r²SCAN + T-matrix and Boltzmann transport predicts that tantalum at the carbon position in 4H-silicon carbide (4H polytype, C k site, charge state +1, Ta relaxed off-site, free-carrier scattering neglected, defect concentration 1×10²⁰ cm⁻³, directionally averaged) (remark: this method missed its lab check on dopants that give free carriers; the defect's scattering is probably a little low) has a lattice thermal conductivity at 200 K of 141 W/(m K), a lattice thermal conductivity at 400 K of 82.5 W/(m K) and a lattice thermal conductivity at 600 K of 63.0 W/(m K).
PBEsol (partly with r²SCAN force constants) + T-matrix and Boltzmann transport predicts that the nitrogen interstitial in diamond (carbon) (charge +1, defect conc. 1E20 cm-3, w/o free-carrier scattering) (remark: the same calculation in r2SCAN missed its lab check on dopants that give free carriers; from a small supercell, whose images affect the defect strongly; the force constants are rough) has a lattice thermal conductivity at 200 K of 1260 W/(m K), a lattice thermal conductivity at 400 K of 530 W/(m K) and a lattice thermal conductivity at 600 K of 434 W/(m K).